r2SCAN meta-GGA gives orthorhombic MnNb3Ru4 (space group Pmmm, #47) an elastic constant C44 of 98.9 GPa, an elastic constant C55 of 101 GPa and an elastic constant C66 of 97.5 GPa.
r2SCAN meta-GGA gives tetragonal CoFe2Mn (space group I4/mmm, #139) an elastic constant C11 of 205 GPa, an elastic constant C12 of 146 GPa, an elastic constant C13 of 108 GPa, an elastic constant C33 of 230 GPa, an elastic constant C44 of 131 GPa and an elastic constant C66 of 156 GPa.
r2SCAN meta-GGA predicts that tetragonal NaO4PrTi (space group P4/nmm, #129) has an elastic constant C11 of 224 GPa, an elastic constant C12 of 63.8 GPa, an elastic constant C13 of 98.7 GPa, an elastic constant C33 of 159 GPa, an elastic constant C44 of 52.7 GPa and an elastic constant C66 of 78.3 GPa.
r²SCAN+rVV10 predicts that triclinic C2H8N4O6Zn (space group P-1, #2) has an elastic constant C45 of 2.9 GPa, an elastic constant C46 of 4.2 GPa and an elastic constant C56 of -1.8 GPa.
r²SCAN+rVV10 predicts that orthorhombic As2BaMgSn (space group Cmc21, #36) has an elastic constant C44 of 13.8 GPa, an elastic constant C55 of 16.6 GPa and an elastic constant C66 of 29.5 GPa.
r2SCAN meta-GGA gives monoclinic Au4La3Sn2 (space group C2/m, #12) an elastic constant C11 of 123 GPa, an elastic constant C12 of 69.7 GPa, an elastic constant C13 of 46.8 GPa, an elastic constant C22 of 153 GPa, an elastic constant C23 of 67.5 GPa and an elastic constant C33 of 110 GPa.
r²SCAN+rVV10 predicts that monoclinic C12H10CoN2O6 (space group C2/c, #15) has an elastic constant C11 of 39.8 GPa, an elastic constant C12 of 20.5 GPa, an elastic constant C13 of 12.9 GPa, an elastic constant C22 of 143 GPa, an elastic constant C23 of 9.8 GPa and an elastic constant C33 of 32.9 GPa.
r2SCAN meta-GGA predicts that tetragonal Ga4PtSn2Sr2 (space group I4/mmm, #139) (remark: elastically unstable) has an elastic constant C11 of 64.2 GPa, an elastic constant C12 of 66.9 GPa, an elastic constant C13 of 45.0 GPa, an elastic constant C33 of 104 GPa, an elastic constant C44 of 18.6 GPa and an elastic constant C66 of 28.0 GPa.
r²SCAN+rVV10 predicts that monoclinic S6Sb3Y (space group P21/m, #11) has an elastic constant C11 of 51.1 GPa, an elastic constant C12 of 25.4 GPa, an elastic constant C13 of 20.4 GPa, an elastic constant C22 of 108 GPa, an elastic constant C23 of 22.2 GPa and an elastic constant C33 of 43.4 GPa.
r2SCAN meta-GGA gives orthorhombic C2Nb2Zr (space group Immm, #71) an elastic constant C11 of 424 GPa, an elastic constant C12 of 84.1 GPa, an elastic constant C13 of 109 GPa, an elastic constant C22 of 543 GPa, an elastic constant C23 of 97.1 GPa and an elastic constant C33 of 320 GPa.
r²SCAN+rVV10 gives monoclinic selenium disulfide (space group C2, #5) an elastic constant C44 of 8.7 GPa, an elastic constant C55 of 23.8 GPa, an elastic constant C66 of 3.4 GPa, an elastic constant C15 of -10.0 GPa, an elastic constant C25 of 2.2 GPa and an elastic constant C35 of -32.8 GPa.
r2SCAN meta-GGA gives Mg5Pt4Au (space group P4/mmm) an elastic constant C11 of 208 GPa, an elastic constant C12 of 73.9 GPa, an elastic constant C13 of 106 GPa, an elastic constant C33 of 150 GPa, an elastic constant C44 of 78.5 GPa and an elastic constant C66 of 60.9 GPa.
r²SCAN+rVV10 gives ZnSnSbAs (space group Cc) an elastic constant C11 of 104 GPa, an elastic constant C12 of 23.2 GPa, an elastic constant C13 of 43.0 GPa, an elastic constant C22 of 104 GPa, an elastic constant C23 of 43.0 GPa and an elastic constant C33 of 84.9 GPa.
r2SCAN meta-GGA predicts that hexagonal Co12P7Ti2 (space group P-6, #174) has an elastic constant C11 of 390 GPa, an elastic constant C12 of 173 GPa, an elastic constant C13 of 155 GPa, an elastic constant C33 of 347 GPa and an elastic constant C44 of 120 GPa.
r2SCAN meta-GGA gives orthorhombic PdRu3Ti4 (space group Pmmm, #47) an elastic constant C11 of 356 GPa, an elastic constant C12 of 149 GPa, an elastic constant C13 of 143 GPa, an elastic constant C22 of 322 GPa, an elastic constant C23 of 150 GPa and an elastic constant C33 of 328 GPa.
r²SCAN+U predicts that monoclinic AlNiO6Y2 (space group P21/c, #14) has an elastic constant C44 of 133 GPa, an elastic constant C55 of 109 GPa, an elastic constant C66 of 71.6 GPa, an elastic constant C15 of 12.8 GPa, an elastic constant C25 of -14.1 GPa and an elastic constant C35 of 6.6 GPa.